Relaxed structures from a DFT study of these cases:
- WF6 adsorbed on a full inhibitor layer of acetylacetone (enol) (bound by Hacac → C5H7O2* + ½ H2; 2.7 per nm²) on bare W(110)
- the reaction WF6 → WF5* + F* at a full inhibitor layer of acetylacetone (enol) (bound by Hacac → C5H7O2* + ½ H2; 2.7 per nm²) on bare W(110)
- the reaction [C5H7O2]* + WF6 → F* + [C5H7O2]WF5* at a full inhibitor layer of acetylacetone (enol) (bound by Hacac → C5H7O2* + ½ H2; 2.7 per nm²) on bare W(110)
- WF6 adsorbed on a full inhibitor layer of acetylacetone (enol) (bound by Hacac → C5H7O2* + ½ H2; 2.7 per nm²), less one molecule per cell, on bare W(110)
- the reaction WF6 → WF5* + F* at a full inhibitor layer of acetylacetone (enol) (bound by Hacac → C5H7O2* + ½ H2; 2.7 per nm²), less one molecule per cell, on bare W(110)

They can include metastable forms and reference structures, such as a clean host or a free molecule. Learned potentials proposed many of the starting structures, and made any amorphous part.

A slab (C15F6H21O6W85), relaxed in r2SCAN+rVV10 with the first 42 atoms held:
133
Lattice="12.9382 0 0 -5.9863 11.47 0 0 0 25" pbc="T T F"
W 3.862 0.273 6
W 11.586 0.819 6
W 6.373 1.365 6
W 1.159 1.912 6
W 8.883 2.458 6
W 3.669 3.004 6
W -1.545 3.55 6
W 6.179 4.096 6
W 0.965 4.643 6
W 8.69 5.189 6
W 3.476 5.735 6
W -1.738 6.281 6
W 5.986 6.827 6
W 0.772 7.374 6
W 8.497 7.92 6
W 3.283 8.466 6
W -1.931 9.012 6
W 5.793 9.558 6
W 0.579 10.104 6
W -4.635 10.651 6
W 3.09 11.197 6
W 0 0 8.235
W 7.724 0.546 8.235
W 2.51 1.092 8.235
W 10.235 1.639 8.235
W 5.021 2.185 8.235
W -0.193 2.731 8.235
W 7.531 3.277 8.235
W 2.317 3.823 8.235
W 10.042 4.37 8.235
W 4.828 4.916 8.235
W -0.386 5.462 8.235
W 7.338 6.008 8.235
W 2.124 6.554 8.235
W -3.09 7.101 8.235
W 4.635 7.647 8.235
W -0.579 8.193 8.235
W 7.145 8.739 8.235
W 1.931 9.285 8.235
W -3.283 9.832 8.235
W 4.441 10.378 8.235
W -0.772 10.924 8.235
W 8.67 5.196 10.442
W 0.768 7.371 10.444
W -1.922 8.985 10.448
W 3.099 11.198 10.45
W 3.837 0.271 10.452
W 11.593 0.83 10.455
W 6.373 1.347 10.484
W 1.15 1.885 10.497
W 8.866 2.468 10.457
W 3.657 2.997 10.481
W -1.529 3.537 10.517
W 6.163 4.076 10.483
W 0.974 4.643 10.502
W 3.493 5.733 10.492
W -1.756 6.25 10.473
W 5.981 6.817 10.469
W 8.506 7.924 10.501
W 3.267 8.432 10.472
W 5.775 9.555 10.453
W 0.603 10.111 10.467
W -4.643 10.629 10.519
W -0.596 8.154 12.539
W 4.425 10.339 12.518
W 2.552 1.08 12.632
W 7.533 3.318 12.602
W -0.377 5.474 12.642
W 7.293 5.988 12.615
W 1.894 9.311 12.649
W -0.819 10.847 12.622
W 7.824 0.552 12.719
W 10.177 1.624 12.666
W 5.026 2.06 12.741
W -0.102 2.782 12.748
W 2.352 3.761 12.655
W 9.95 4.378 12.703
W 4.857 4.958 12.691
W 2.052 6.598 12.728
W -3.127 7.096 12.681
W 7.041 8.714 12.674
W -3.175 9.812 12.71
W 4.591 7.599 12.781
W 6.907 11.402 12.826
O 11.98 1.493 14.139
O 7.107 1.94 14.121
O -0.733 4.179 14.231
O -3.564 11.191 14.248
O -3.553 8.475 14.293
O 1.443 10.682 14.288
F 3.783 4.253 14.384
C 10.681 1.601 14.735
C -2.082 4.249 14.714
F 1.246 6.537 14.684
C 8.013 8.507 14.668
C 0.077 10.644 14.678
C -4.904 11.167 14.73
C 5.354 0.429 14.772
C 5.8 1.829 14.75
C 10.172 2.958 14.754
F 4.627 7.91 14.809
C 7.415 9.835 14.794
W 3.291 6.278 15.116
H 4.401 0.313 15.281
H 9.216 3.007 15.271
H 0.184 8.591 15.323
H 7.954 6.474 15.354
H 6.519 9.807 15.408
H 4.64 11.066 15.485
H -1.824 6.161 15.649
H 1.238 1.608 15.709
C 7.677 7.475 15.706
C -0.216 9.551 15.667
C 10.346 0.608 15.797
H 6.003 3.685 15.797
H -1.292 9.451 15.818
C 0.986 0.572 15.95
H 9.266 0.604 15.95
C -2.181 5.159 15.903
H 6.613 7.468 15.93
C 5.703 2.655 15.992
F 4.88 5.781 16.018
F 2.388 4.997 16.159
H 9.721 5.234 16.232
H 4.67 2.683 16.342
F 2.761 7.648 16.274
H -0.011 0.549 16.381
H 8.24 7.675 16.627
H 0.263 9.772 16.629
H 1.691 0.207 16.704
H -1.575 4.774 16.731
H 10.83 0.836 16.753
H 6.33 2.236 16.788

A slab (C15F6H21O6W85), relaxed in r2SCAN+rVV10 with the first 42 atoms held:
133
Lattice="12.9382 0 0 -5.9863 11.47 0 0 0 25" pbc="T T F"
W 3.862 0.273 6
W 11.586 0.819 6
W 6.373 1.365 6
W 1.159 1.912 6
W 8.883 2.458 6
W 3.669 3.004 6
W -1.545 3.55 6
W 6.179 4.096 6
W 0.965 4.643 6
W 8.69 5.189 6
W 3.476 5.735 6
W -1.738 6.281 6
W 5.986 6.827 6
W 0.772 7.374 6
W 8.497 7.92 6
W 3.283 8.466 6
W -1.931 9.012 6
W 5.793 9.558 6
W 0.579 10.104 6
W -4.635 10.651 6
W 3.09 11.197 6
W 0 0 8.235
W 7.724 0.546 8.235
W 2.51 1.092 8.235
W 10.235 1.639 8.235
W 5.021 2.185 8.235
W -0.193 2.731 8.235
W 7.531 3.277 8.235
W 2.317 3.823 8.235
W 10.042 4.37 8.235
W 4.828 4.916 8.235
W -0.386 5.462 8.235
W 7.338 6.008 8.235
W 2.124 6.554 8.235
W -3.09 7.101 8.235
W 4.635 7.647 8.235
W -0.579 8.193 8.235
W 7.145 8.739 8.235
W 1.931 9.285 8.235
W -3.283 9.832 8.235
W 4.441 10.378 8.235
W -0.772 10.924 8.235
W 8.679 5.204 10.433
W 3.843 0.269 10.465
W 11.594 0.826 10.459
W 6.376 1.336 10.497
W 1.159 1.889 10.509
W 8.873 2.469 10.45
W 3.667 3.01 10.471
W -1.535 3.528 10.514
W 6.174 4.072 10.462
W 0.96 4.623 10.47
W 3.472 5.725 10.466
W -1.752 6.255 10.461
W 5.971 6.816 10.481
W 0.748 7.382 10.456
W 8.499 7.927 10.503
W 3.272 8.456 10.461
W -1.934 8.991 10.452
W 5.77 9.558 10.464
W 0.597 10.1 10.503
W -4.651 10.622 10.523
W 3.096 11.192 10.457
W 2.544 1.084 12.602
W 7.569 3.316 12.572
W -0.355 5.421 12.648
W 7.353 6.007 12.595
W 2.094 6.499 12.563
W -0.621 8.076 12.598
W 4.393 10.308 12.552
W 7.811 0.582 12.71
W 10.185 1.61 12.672
W 5.002 2.117 12.749
W -0.115 2.764 12.733
W 2.39 3.81 12.74
W 9.973 4.374 12.679
W 4.903 4.885 12.672
W -3.098 7.105 12.693
W 4.572 7.611 12.745
W 7.018 8.707 12.692
W 1.903 9.31 12.729
W -3.189 9.795 12.725
W -0.853 10.858 12.682
W 6.898 11.39 12.837
O 11.982 1.488 14.14
O 7.148 1.979 14.122
F 0.791 8.256 14.154
O 1.154 10.748 14.171
O -3.621 11.186 14.222
O -0.618 4.166 14.278
O -3.564 8.464 14.319
C 5.199 0.662 14.65
C 10.687 1.632 14.74
C 5.835 1.988 14.744
C 10.218 3.006 14.729
C -1.987 4.272 14.687
C 7.994 8.483 14.677
C -0.179 10.794 14.731
F 5.219 4.937 14.767
W 3.377 5.704 14.784
C 7.402 9.807 14.836
C -4.937 11.14 14.757
F 4.391 7.434 14.949
F 2.542 3.9 14.955
H 4.256 0.65 15.194
H 9.265 3.091 15.247
H 7.912 6.433 15.316
F 1.747 6.43 15.406
H 6.505 9.78 15.448
H -1.731 6.195 15.604
H 4.626 11.127 15.557
H 1.211 1.598 15.703
C 7.638 7.428 15.689
C 10.347 0.682 15.839
C -2.117 5.204 15.858
H 6.568 7.428 15.896
H -0.044 8.993 15.932
C 0.973 0.564 15.964
H 9.268 0.704 16
C -0.388 10.02 15.998
C 5.869 2.649 16.087
H 6.433 3.579 16.05
H 9.774 5.303 16.147
H -1.456 10.019 16.224
H -0.014 0.537 16.416
H 4.86 2.891 16.423
H 8.186 7.597 16.625
H 1.697 0.216 16.71
H -1.55 4.82 16.714
F 3.714 5.545 16.691
H 10.841 0.936 16.784
H 6.332 1.979 16.821
H 0.135 10.511 16.826

A slab (C15F6H21O6W85), relaxed in r2SCAN+rVV10 with the first 42 atoms held:
133
Lattice="12.9382 0 0 -5.9863 11.47 0 0 0 25" pbc="T T F"
W 3.862 0.273 6
W 11.586 0.819 6
W 6.373 1.365 6
W 1.159 1.912 6
W 8.883 2.458 6
W 3.669 3.004 6
W -1.545 3.55 6
W 6.179 4.096 6
W 0.965 4.643 6
W 8.69 5.189 6
W 3.476 5.735 6
W -1.738 6.281 6
W 5.986 6.827 6
W 0.772 7.374 6
W 8.497 7.92 6
W 3.283 8.466 6
W -1.931 9.012 6
W 5.793 9.558 6
W 0.579 10.104 6
W -4.635 10.651 6
W 3.09 11.197 6
W 0 0 8.235
W 7.724 0.546 8.235
W 2.51 1.092 8.235
W 10.235 1.639 8.235
W 5.021 2.185 8.235
W -0.193 2.731 8.235
W 7.531 3.277 8.235
W 2.317 3.823 8.235
W 10.042 4.37 8.235
W 4.828 4.916 8.235
W -0.386 5.462 8.235
W 7.338 6.008 8.235
W 2.124 6.554 8.235
W -3.09 7.101 8.235
W 4.635 7.647 8.235
W -0.579 8.193 8.235
W 7.145 8.739 8.235
W 1.931 9.285 8.235
W -3.283 9.832 8.235
W 4.441 10.378 8.235
W -0.772 10.924 8.235
W 8.68 5.198 10.437
W 0.744 7.373 10.444
W 3.101 11.188 10.448
W 3.837 0.282 10.456
W 11.596 0.83 10.455
W 6.374 1.341 10.484
W 1.158 1.899 10.508
W 8.869 2.46 10.453
W 3.672 3.01 10.48
W -1.531 3.537 10.523
W 6.176 4.06 10.465
W 0.971 4.636 10.491
W 3.474 5.723 10.465
W -1.758 6.258 10.5
W 5.971 6.81 10.477
W 8.495 7.923 10.503
W 3.265 8.433 10.467
W -1.934 8.988 10.458
W 5.777 9.554 10.462
W 0.597 10.11 10.458
W -4.649 10.628 10.516
W 4.419 10.316 12.537
W 2.554 1.102 12.613
W 7.546 3.304 12.578
W 7.358 5.996 12.587
W 2.036 6.581 12.633
W -0.562 8.209 12.564
W 1.887 9.295 12.649
W -0.841 10.834 12.623
W 7.821 0.538 12.711
W 10.175 1.598 12.659
W 2.381 3.83 12.731
W 9.939 4.346 12.713
W 4.905 4.856 12.683
W -0.379 5.42 12.678
W -3.182 7.083 12.715
W 4.586 7.598 12.739
W 7.029 8.713 12.7
W -3.213 9.823 12.702
W 5.019 2.069 12.795
W -0.135 2.802 12.75
W 6.902 11.394 12.823
O 11.979 1.473 14.118
O 7.085 1.924 14.096
F -1.208 6.991 14.115
O -3.595 11.205 14.234
O -0.702 4.141 14.305
O -3.584 8.482 14.287
O 1.433 10.676 14.283
C 5.317 0.413 14.695
C 10.679 1.565 14.718
C 10.157 2.92 14.698
C -2.079 4.215 14.726
W 3.431 5.748 14.708
C 7.988 8.53 14.698
C 0.067 10.618 14.665
C -4.917 11.18 14.749
C 5.805 1.808 14.788
C 7.416 9.856 14.849
F 2.439 4.035 14.942
F 5.202 4.887 14.876
F 1.719 6.731 14.872
F 4.436 7.477 14.918
H 4.374 0.294 15.225
H 9.203 2.963 15.219
H 7.92 6.485 15.348
H 0.263 8.64 15.499
H 6.517 9.838 15.458
H 4.667 11.049 15.513
H 1.227 1.654 15.663
C 7.649 7.481 15.72
C -0.192 9.602 15.742
C 10.363 0.594 15.804
C 0.985 0.625 15.941
H -1.844 6.002 15.926
H 6.581 7.481 15.938
H -1.265 9.455 15.875
H 9.284 0.584 15.959
C -2.227 4.989 16.009
C 5.835 2.452 16.138
H 6.323 3.424 16.093
H 9.657 5.036 16.284
H -0.004 0.609 16.39
H 4.818 2.612 16.499
F 3.442 5.753 16.649
H 8.206 7.657 16.648
H 1.706 0.289 16.695
H 0.238 9.949 16.69
H 10.847 0.849 16.754
H -1.684 4.478 16.813
H 6.365 1.813 16.854
